Task: estimate the GGA-PBEsol result for LaCN$_{2}$Cl in P2$_{1}$/m, No. 11 (-3.6% biaxial strain in the (001) plane) (remark: without LO-TO splitting).
Answer: highest zone-center phonon frequency 2118 cm-1